Calculations on Ir2B3C (space group Pmn2_1) with DFT-PBE yield a mean density of states in a window of roughly ±0.4 eV centred on EF of 0.351 states/eV per atom. With DFT-PBEsol, we obtain for AgVS2 (space group C2/m) a mean density of states in a window of roughly ±0.4 eV centred on EF of 0.451 states/eV per atom.